First-principles data

amorphous InGaZnO4 (a-InGaZnO4), O atom (neighbours Ga at 1.89 Å (which has 4 O), Ga at 1.92 Å (4 O), In at 2.20 Å (5 O), Zn at 2.20 Å (5 O); 2.54 Å from the defect) at an O vacancy (charge +2; the missing O was bonded to 3 In and 1 Ga; nearest metals Ga at 2.2 Å, In at 2.2 Å, In at 2.3 Å, In at 2.6 Å and Ga at 3.4 Å) / r2SCAN (remark: such values missed their lab check; a learned potential made the glass) / nuclear quadrupole coupling constant C_Q of ¹⁷O: 1.89 MHz / electric-field-gradient (EFG) asymmetry η: 0.55
Mo self-diffusion along the Σ7 (321)[-111] symmetric tilt grain boundary in bcc Mo / PBEsol (remark: the same calculation in r2SCAN missed its lab check) / Q = E_f + E_m along [-111] (E_f = 0 if no defect must form): 2.24 eV / Q = E_f + E_m along [1-45] (E_f = 0 if no defect must form): 3.18 eV / change in diffusion activation energy from bulk to boundary (direction of lowest activation energy): -1.98 eV
rearranged MoO2HCl⁺ → Mo(O)HCl + O⁺ (gas phase) / ωB97M-V//ωB97X-D3(BJ) (remark: not checked against measurements) / energy change on dissociation at 0 K: 11.07 eV
diffusion of the Si self-interstitial along the coincidence interface of C54 TiSi2(001) with Si-terminated 3C-SiC(111), surface cells 3:7, twist θ = 10.7°, ε(SiC) = 1.6% and 1%, a < b < c / PBEsol (remark: the same calculation in r2SCAN missed its lab check; an idealized interface; may depend on the cell's width) / energy change on moving the defect from bulk TiSi2 to the boundary (negative if energetically favourable): -0.51 eV
isolated molybdenum adatom on the (110) surface of tantalum subjected to 1.5% tensile biaxial strain / transition-state theory on RPBE with r²SCAN+rVV10's prefactor (remark: not checked against measurements) / hopping rate per path in the easiest direction at 25 °C: 20 s⁻¹ / hopping rate per path in the easiest direction at 100 °C: 3500 s⁻¹ / hopping rate per path in the easiest direction at 250 °C: 1.3e+06 s⁻¹ / hopping rate per path in the easiest direction at 400 °C: 3.3e+07 s⁻¹
In-Ga-Zn oxide (amorphous, 4:2:3 metal atomic ratio), In atom (bonded to 6 O; 2.51 Å from the defect) at interstitial H (charge -1; as a hydroxyl; nearest metals In at 2.3 Å, In at 2.5 Å, Zn at 2.5 Å, In at 2.6 Å and In at 2.8 Å) / HSE06 on r²SCAN geometries (remark: such values missed their lab check, which had only other elements; a learned potential made the glass; metals trap two of the electrons, and in HSE06 such forms are almost never as stable as charge +1; the sign means little, as η is near 1) / indium-115 quadrupolar coupling C_Q: 295 MHz
gas-phase reaction Zn(iPr-amd)(C2H5) → ZnH(iPr-amd) + C2H4, iPr-amd: N,N'-diisopropylacetamidinate / r²SCAN-D4//PBE0-D3(BJ) (remark: the same calculation in ωB97M-V missed its lab check on main-group barriers) / single-step activation enthalpy at 298 K: 172.8 kJ/mol
one adsorbed Pt atom on an Cu(111) substrate / RPBE (remark: the same calculation in r2SCAN+rVV10 missed its lab check on metal adatoms) / E_ads (vs. isolated atom, negative = bound): -3.832 eV
titanium disilicide in Fddd, H_i defect, most stable position, H coordination: 2 Si + 2 Ti / r2SCAN / H Bader charge: -0.68 e / hydrogen atomic volume V from Bader partitioning: 4.4 Å^3
clean NiAl(110) slab, C atom (bonded to 3 H and N; one of 4 alike) of intact adsorbed SiH2(NMe2)2, at a coverage of 1.08/nm² / RPBE ΔSCF on r²SCAN+rVV10 geometries (remark: not checked against measurements; the hole is probably overscreened in this small cell) / core-level C 1s binding-energy shift (relative to C bonded to 3 H and N in gaseous SiH2(NMe2)2, after adding the adsorbate-free surface's work function): -0.40 eV
gas-phase reaction HfCl4(NMe3) → HfCl4 + NMe3 / r²SCAN-D4//PBE0-D3(BJ) (remark: not checked against measurements) / bond-breaking enthalpy at 298 K: 91.3 kJ/mol
aluminum nitride, diffusion of the B_Al-V_Al complex, path: the lowest for long-range travel within one plane, charge -3 / r2SCAN (remark: a rival form or path lies close; it may have changed its form; not checked against measurements) / activation energy for migration under +2% biaxial strain in the (001) plane: 2.130 eV
freestanding (001)-oriented HfO2 thin film 2 cation layers thick, cut from the ferroelectric orthorhombic Pca2_1 phase, polar axis [001], adsorbed species: OH⁻ (positive face) and H⁺ (negative face), 1 each per 26 Å² / r²SCAN+rVV10 (remark: not checked against measurements; sensitive to the arrangement of H; the k-mesh can miss a band edge) / E_vac − E_CBM(bulk) at the positive polar face: 2.03 eV / E_ea relative to the bulk conduction-band edge (negatively polarised face): 1.71 eV
aqueous conversion of [Fe(OH)3(H2O)]⁻ (tetrahedral, quintet) to [Fe(OH)3]⁻ (trigonal planar, quintet), stoichiometry completed with H₂O(l) / ωB97M-V/SMD//B3LYP-D4 with 12 explicit outer waters and a learned potential's vibrations (remark: not checked against measurements; unsure by about 10 kJ/mol) / standard-state Gibbs free energy change (25 °C): 18.0 kJ/mol
reaction Ru(acac)3* + H* → Ru(acac)2* + Hacac* on Ru/Si-terminated CsCl-type RuSi(110), Hacac: acetylacetone (enol), acac: acetylacetonate / harmonic transition-state theory on RPBE//rev-vdW-DF2 (remark: the path may rise further; only an estimate, as no saddle converged) / log10 of the forward reaction rate per site in s⁻¹ at unit coverages and 200 °C: 6.4 / log10 of the forward reaction rate per site in s⁻¹ at unit coverages and 300 °C: 7.7 / log10 of the forward reaction rate per site in s⁻¹ at unit coverages and 400 °C: 8.5 / common logarithm of the rate constant of the back reaction in s⁻¹ per site, at 300 °C and unit coverages: 0.2
clean W(110) surface, reaction MoCl5 → MoCl4* + Cl* at a full inhibitor layer of 1,3-dimethylimidazol-2-ylidene (bound by IMe → C5H7N2* + ½ H2; 3.4 per nm²), less one molecule per cell,, cell footprint 1.48 nm² / optB88-vdW//r²SCAN+rVV10 (remark: not checked against measurements) / reaction energy with the products still adsorbed, referenced to the separated reactants: -5.07 eV
gaseous CH3CCl3, name: 1,1,1-trichloroethane / ωB97M-V//ωB97X-D3(BJ) / Cl 3p weight in the hole orbital created by vertical ionization: 100 % / rms radius of the hole orbital for vertical ionization: 2.0 Å
gaseous VI, name: vanadium monoiodide / binary-encounter-Bethe (BEB) theory on Hartree-Fock orbitals with an ωB97M-V threshold (remark: not checked against measurements; its ionization threshold is unsure; Hartree-Fock's electronic state may differ from DFT's) / peak electron-impact TICS: 9.97 Å² / peak position of the electron-impact ionization cross section: 50 eV
TaCl5 on α-quartz SiO2(0001) with 9.7 geminal silanols per nm², intact molecule, surface coverage 0.70 nm^-2 / r²SCAN+rVV10 / substrate deformation energy E_def,sub: 0.41 eV / adsorbate distortion energy: 0.46 eV / E_int between the deformed adsorbate and surface: -1.90 eV / nonlocal dispersion contribution to the adsorption energy: -0.44 eV / ΔZPE_ads: 0.02 eV / highest harmonic wavenumber of the adsorbate: 406 cm⁻¹
amorphous Si3N4 with 4.3 NH2 and 4.3 NH per nm², reaction [C6H5S]* + MoO2Cl2 → Cl* + [C6H5S]MoO2Cl at a full inhibitor layer of benzenethiol (bound by PhSH + NH2* → C6H5S* + NH3; 3.4 per nm²), less one molecule per cell,, 1.16 nm² cell / ωB97M-V//r²SCAN+rVV10 (remark: not checked against measurements; its edge-sharing tetrahedra may be unusually reactive; one patch of a glass that a learned potential made; the slab has a lower form) / transition-state level, with the zero of energy at the separated reactants: 1.22 eV / activation barrier from the adsorbed state: 2.22 eV / reaction energy with the products still adsorbed, referenced to the separated reactants: -0.72 eV / reaction energy from the separated reactants to the separated products: 0.24 eV
clean, distorted cubic TaN(100) surface, C atom (in CF2; bonded to 2 F, and to Ta of the surface) of reacted CF4 (split into CF2 (on Ta) and 2 × F (on Ta)), at a coverage of 0.65/nm² / r²SCAN+rVV10 (remark: the thin slab distorts; the surface is metastable, as it has a lower form; other products may be lower) / d_min(C–F): 1.32 Å / maximum bond distance r_max(C–F): 1.33 Å / adsorbate–surface C–Ta bond length: 2.09 Å / z − z(top heavy atom of the adsorbate-free surface): 1.6 Å
gas-phase oxidative addition Ir(C2H4)Cp + HI → IrH(C2H4)CpI / ωB97X-D3(BJ) / partial charge on the product's iridium atom (Hirshfeld scheme): 0.16 e
In-Ga-Zn oxide (amorphous, 2:3:1 metal atomic ratio), O atom (bonded to 1 In, 1 Ga and 1 Zn at 1.80 to 2.13 Å), melt-quench model no. 1, without defects / HSE06 on r²SCAN geometries (remark: such values missed their lab check; a learned potential made the glass) / nuclear quadrupole coupling constant C_Q of ¹⁷O: -5.38 MHz
germanium, N_Ge-P_Ge complex, charge-state-specific ground-state geometry / HSE06 / defect relaxation volume for q = 0: -23.8 Å^3 / rate of change of formation energy with (001) in-plane biaxial tensile strain at charge 0: 140 meV/% / strain sensitivity of the defect formation energy under [110] uniaxial tensile stress, signed minimum over orientations (q = 0): -11 meV/% / dE_f/dε for uniaxial stress ∥ [110] (ε > 0 in tension, q = 0, max. over orientations): 147 meV/%
Si(OH)3-OZr(OH)3 dissolved in water, unreacted, with the bond to be attacked shown as a dash / B3LYP-D4/C-PCM / length of the Si–O bond to the leaving group: 1.606 Å
the gas-phase dissociative ionization e⁻ + PtMe → Pt + CH3⁺ + 2 e⁻ / r²SCAN-D4//ωB97X-D3(BJ) (remark: not checked against measurements; a ground state's spin is unsure) / thermochemical onset at 0 K: 13.12 eV
Hf-doped CaTiO3 perovskite (7 Hf replacing Ti per 8 f.u.), one SQS supercell relaxed to zero stress, P-1 symmetry, a_pc ≤ b_pc ≤ c_pc, monodomain, fixed-strain response at T = 0 K / LDA (remark: the same calculation in r2SCAN+rVV10 missed its lab check; r2SCAN+rVV10 overestimates undoped CaTiO3's permittivity) / lowest principal static dielectric constant: 32.1 / middle eigenvalue of the static dielectric tensor: 33.5 / highest principal value of the static permittivity tensor: 50.9
amorphous In-Zn oxide (In:Zn = 1:3), O atom (of a hydroxyl; neighbours Zn at 2.16 Å (which has 4 O), In at 2.25 Å (5 O), Zn at 2.26 Å (5 O); H at 0.974 Å; 0.97 Å from the defect) at interstitial H (charge +1; as a hydroxyl; nearest metals Zn at 2.2 Å, Zn at 2.3 Å, In at 2.7 Å, In at 2.8 Å and Zn at 2.9 Å), 1 eV broadening, energy scale calibrated to ZnO's measured peak / r²SCAN with a full core hole (remark: not checked against measurements; a learned potential made the glass) / peak photoabsorption cross section in the single-peaked O K-edge spectrum: 1.52 Mb
gas-phase ion-pair formation e⁻ + WOCl4(OMe2) → WOCl3(OMe2)⁺ + Cl⁻ + e⁻ / ωB97M-V//ωB97X-D3(BJ) (remark: not checked against measurements) / thermochemical onset at 0 K: 6.66 eV
solid V(NMe2)4, molecular crystal, space group P-1, 4 formula units per primitive cell / r²SCAN-D4//rev-vdW-DF2 (remark: the same calculation in rev-vdW-DF2 missed its lab check on differences between like compounds; melting and decomposition are ignored; this method overstates metal-organics' vapor pressures, on average over tenfold) / log10 VP (Pa, 0 °C): 1.5 / log10 VP (Pa, 25 °C): 2.8 / log10 VP (Pa, 50 °C): 3.8 / log10 VP (Pa, 100 °C): 5.5 / T_subl at p_sat = 1 Torr: 285 K
wurtzite Ga0.75Sc0.25N with 4.17% In on the cation sublattice, σ = 0, Ga34Sc12In2N48 SQS (one configuration), homogeneous P reversal, wurtzite → h-BN-like → inverted wurtzite / r2SCAN (remark: the same calculation in r2SCAN+rVV10 missed its lab check; real films switch at far lower fields) / homogeneous-switching coercive field from the path's steepest slope, forward: 26.2 MV/cm / E_c (intrinsic, max. path slope, backward): 26.0 MV/cm
SiO adsorbed on the Al/Rh-terminated RhAl(110) surface / r²SCAN+rVV10//rev-vdW-DF2 (remark: the same calculation in rev-vdW-DF2 missed its lab check) / E_ads (negative if bound): -3.18 eV / formation energy w.r.t. H2O(g) + SiH4(g) + H2(g): -1.42 eV